DFT results

Compound & Symmetry & Case & Method & Volume [Å³/atom] \\
\hline
Cd3SnS3Te & R3m & - & PET-OMAD-S (machine-learned potential) & 28 \\
ZnPd3Fe2 & P4/mmm & - & SevenNet-l3i5 (machine-learned potential) & 14 \\
InZrMg2 & C2/m & - & DFT (PBEsol) & 21 \\
Mg2AsCl & P4/mmm & - & MS0 & 20 \\
La3Au3SbP2H3 & R3 & - & DFT (r2SCAN) & 19 \\
Ag4Au3 & Immm & uniaxially strained by +2.4% along [010] & MACE-MPA-0 (machine-learned potential) & 18 \\
CeMg2Si2-type Pd2BaAs2 & - & - & PET-MAD-S 1.6 (machine-learned potential) & 22 \\
WTaNb & Imma & - & hybrid DFT (HSE06) & 18 \\